First-principles data

Task: estimate the PET-OMAD-S (machine-learned potential) result for SnPb5Si2 in I-4.
Answer: energy of formation 0.33 eV per atom

Task: estimate the HSE12s result for Rh2ZnIn in P4/mmm.
Answer: volume 14.7 Å³ per atom

Task: estimate the HSE06 hybrid DFT result for MnAg2AuS4 in I-42m.
Answer: volume 22.2 Å³ per atom

Task: estimate the DFT (PBEsol) result for K4OBrI in I4mm.
Answer: volume 32.3 Å³ per atom